First-principles data

At the GGA-PBEsol level, Zr2WNi in P4/mmm, #123 shows an elastic Debye temperature of 286.2 K. At the GGA-PBEsol level, V3NbN4 in I4/mmm, #139 shows a volume of 9.0 Å³ per atom. According to r2SCAN meta-GGA, MgPt2In in P4/mmm, #123 has a resistivity from phonons at 300 K (in the basal plane) of 5.156 μΩ cm, a resistivity from phonons at 300 K (along c) of 2.658 μΩ cm, an electron-phonon coupling constant λ of 0.177 and an electrons' mean free path at 300 K of 34.63 nm. According to r2SCAN meta-GGA, LaZrCo2Si2 in P-3m1 has a volume of 17.7 Å³ per atom.